First-principles data

MgNbPd6 intermetallic (space group P4/mmm) by r2SCAN -> C_abs/V of a small sphere in water (400–700 nm) 9.4 μm²/μm³, C_abs/V of a small sphere in water (700–1350 nm) 2.6 μm²/μm³
Y3Pd3Al8 (space group C2/m) by r2SCAN -> C_abs/V of a small sphere in water (400–700 nm) 16 μm²/μm³, C_abs/V of a small sphere in water (700–1350 nm) 4.6 μm²/μm³
La2Rh3CuSi4 (lanthanum rhodium copper silicide) (space group P-4m2) by r2SCAN -> bare conduction-electron plasma energy E_p 4.13 eV, lowest bare plasma energy over all polarisations 2.45 eV, lowest volume plasmon energy E_p 15.54 eV, −ε′/ε″ (633 nm) 0.36, solar absorptance α_s (opaque) 39 %, visible light transmittance of a 10 nm film 40 %
YPtP (space group P63/mmc) by r2SCAN -> density of electronic states at ε_F 0.32 per eV per atom
Y6Cu5 intermetallic (space group Immm) by r2SCAN -> shortest Y–Cu distance 2.93 angstrom
Mg2Hf4Zr intermetallic (space group Cmmm) by r2SCAN -> D(E_F) with spin-orbit interaction 0.81 per eV per atom, E_coh (SOC) 4.65 eV atom⁻¹
SrCaPd intermetallic (space group Pnma) by r2SCAN -> electric field gradient V_zz at Sr -2.22 ×10²¹ V/m², (V_xx − V_yy)/V_zz at the Sr site 0.26, magnitude of the Sr quadrupole coupling constant 16.3 MHz, highest-frequency Sr NQR line 2.71 MHz, electric field gradient V_zz at Ca 0.35 ×10²¹ V/m², (V_xx − V_yy)/V_zz at the Ca site 0.47
Cr(OH)3 (space group R-3) by r2SCAN+U -> conduction-band effective mass 2.10 m_0
Co2S3 (dicobalt trisulfide) (space group R-3) by r2SCAN -> ⟨q_Bader⟩(Co) 0.80 e, ⟨q_Bader⟩(S) -0.54 e
NiAlTeO6 (space group P4_2nm) by r2SCAN+U -> Te 5p orbital occupancy per atom 1.3, tellurium 5p band centre (filled states only, valence band top at zero) -6.05 eV, O 2p orbital occupancy per atom 5.0, oxygen 2p band centre (filled states only, valence band top at zero) -3.22 eV
Au2BiSb (gold bismuth antimonide) (space group Pmmn) by r2SCAN+rVV10 -> shear elastic modulus 21.1 GPa, Young's modulus E 58.9 GPa, Poisson's ratio (μ) 0.40, theoretical density 12.4 g/cc, K 95.7 GPa, universal elastic anisotropy index 0.89
Mg2ZrN2 (magnesium zirconium nitride) (space group P-3m1) by r2SCAN+rVV10 -> width of the hyperbolic region 0.92 eV, mean imaginary part of the interband dielectric function from 800 to 2500 nm 13
K2AgCaBr5 (potassium silver calcium bromide) (space group Cmc2_1) by r2SCAN+rVV10 -> E above hull 7 meV/atom, crystal binding energy relative to isolated atoms 3.38 eV atom⁻¹, theoretical density 3.78 g/cc
Ca2SiO4 (C2S) (space group P2_1/m) by r2SCAN -> C46 -13.0 GPa
MgTiPtCu intermetallic (space group F-43m) by r2SCAN -> Ti 3d orbital occupancy per atom 3.0, mean energy of the filled titanium 3d states measured from the Fermi level -2.16 eV, Pt 5d orbital occupancy per atom 9.1, mean energy of the filled platinum 5d states measured from the Fermi level -4.01 eV, Cu 3d orbital occupancy per atom 9.7, mean energy of the filled copper 3d states measured from the Fermi level -3.20 eV
Ni2ZnGa intermetallic (space group Fm-3m) by r2SCAN -> density of electronic states at ε_F 0.50 per eV per atom
olivine cobalt(II) orthosilicate by r2SCAN+U shifted to the HSE06 gap -> n(0) 1.83, optical permittivity ε_opt 3.34, optical constant n at 589 nm 1.86, birefringence in the long-wavelength limit 0.032, 589 nm birefringence 0.034, ν_d 43; vs measured: Co2SiO4 (beta (modified spinel), Imma): refractive index 1.91 (at 589 nm, least principal value)
MnVSbO6 (space group Pbcn) by r2SCAN+U -> magnetic moment 0.56 μ_B/atom
Li6Sn2O7 (lithium tin oxide) (space group P-1) by r2SCAN shifted to the HSE06 gap -> direct-transition absorption onset at α = 1 × 10⁴ cm⁻¹ 4.87 eV, calculated blueshift of the absorption onset from the bandgap 0.23 eV, direct-transition absorption onset at α = 10 × 10⁴ cm⁻¹ 5.65 eV, direct contribution to the absorption coefficient at 589 nm 0.00 per μm, theoretical maximum power conversion efficiency of a 0.5 μm thick solar cell from direct absorption 0.0 %
AgZn6Ga2 intermetallic (space group Immm) by r2SCAN -> ΔE_f 0.03 eV atom⁻¹
Rb2MnTeO6 (space group P-31c) by r2SCAN+U -> cell volume per atom 15.4 Å³ per atom
Y10Mn13C18 (space group I-43m) by r2SCAN -> magnetic moment 0.12 μ_B/atom
Ca2Ni3RhSn4 (space group P-4m2) by r2SCAN -> magnetic moment 0.04 μ_B/atom
Sc5Sn3P (scandium tin phosphide) (space group P6_3/mcm) by r2SCAN -> cell volume per atom 22.0 Å³ per atom